compound  space group  theory  result
CaLa2Ni4Al2  C2/m  r²SCAN  minimum nickel–aluminum bond distance d_min 2.37 Å; minimum calcium–nickel bond distance d_min 2.85 Å; minimum lanthanum–nickel bond distance d_min 2.88 Å
K2Cd2TeSe2  C2/m, #12  r2SCAN+rVV10  theoretical E_g^dir 0.70 eV; theoretical SOC-corrected band gap 0.63 eV